Computed values

Within LDA, Ti2Pt2GeSi (#115) is found to have a C13 of 151.6 GPa, a C33 of 245.5 GPa, a C44 of 93.71 GPa, a VRH Poisson's ratio of 0.328, a speed of sound (longitudinal, polycrystalline) of 5.324 km/s and a vt (polycrystal) of 2.694 km/s.